DFT results

PET-OMat-S (machine-learned potential) gives MgZn<sub>3</sub>S<sub>2</sub>Te<sub>2</sub> [C2] (-0.8% uniaxial strain along [100]) (remark: without LO-TO splitting) a highest zone-center phonon of 334 cm-1.
DFT-PBEsol predicts that strontium dialuminate [C2/c] (+2% uniaxial strain along [010]) has a static dielectric constant of 8.8.